First-principles data

MoNb₃W₂ in P4mm, (110) face, film thickness 9.0 Å
functional: optB88-vdW
remark: doubtful: it includes the strain energy of another functional's geometry
surface energy γ: 2.84 J m⁻²

SScSe in P1̄, (100) face, film thickness 11.2 Å
functional: r²SCAN+SOC
remark: doubtful: it includes the strain energy of another functional's geometry
surface energy γ: 0.68 J m⁻²

Mo₂Nb in P3̄m1, (101̄0) face, film thickness 11.6 Å
functional: LDA
remark: doubtful: it includes the strain energy of another functional's geometry
surface energy γ: 3.38 J m⁻²

CaRuSn in P4/nmm, (100) face, film thickness 13.5 Å
functional: r²SCAN+rVV10
remark: doubtful: it includes the strain energy of another functional's geometry
surface energy γ: 1.39 J m⁻²

Bi₄S₅Se in C2/m, (010) face, film thickness 6.1 Å
functional: SCAN
remark: doubtful: it includes the strain energy of another functional's geometry
surface energy γ: 0.35 J m⁻²

GaInPt₄Y₂ in P3̄m1, (101̄0) face, film thickness 7.7 Å
functional: HSE06
remark: doubtful: it includes the strain energy of another functional's geometry
surface energy γ: 1.71 J m⁻²

AuCuNi₂ in P4mm, (110) face, film thickness 3.8 Å
functional: EAM (force field)
surface energy γ: 1.49 J m⁻²

KRbS₄Sb₂ in C2, (100) face, film thickness 11.4 Å
functional: r2SCAN
surface energy γ: 0.26 J m⁻²

SrZn2P2 in P-3m1, (11-20) surface, 8.1 Å film
functional: MACE-MPA-0 (machine-learned potential)
surface energy γ: 0.73 J m⁻²

Fe₄Ge₂Lu in P4₂/mnm, (100) face, film thickness 3.5 Å
functional: r2SCAN
remark: doubtful: it includes the strain energy of another functional's geometry
surface energy γ: 1.72 J m⁻²

CsBaIrH6 in F-43m, (110) surface, 8.8 Å film
functional: WC
remark: doubtful: it includes the strain energy of another functional's geometry
surface energy γ: 0.26 J m⁻²

Ga2SiSe in I-42d, (110) surface, 6.0 Å film
functional: HSE06
surface energy γ: 0.72 J m⁻²

CsAuTe in Pmma, (001) surface, 21.8 Å film
functional: PET-OMat-S (machine-learned potential)
surface energy γ: 0.05 J m⁻²

CoTa₅ in C2/m, (100) face, film thickness 14.4 Å
functional: HSE12s
remark: doubtful: it includes the strain energy of another functional's geometry
surface energy γ: 3.19 J m⁻²

FNTh in R3̄m, (101̄0) face, film thickness 5.7 Å
functional: PBEsol
surface energy γ: 1.50 J m⁻²

AlAu₂ in Cmc2₁, (110) face, film thickness 9.6 Å
functional: PBEsol
surface energy γ: 1.12 J m⁻²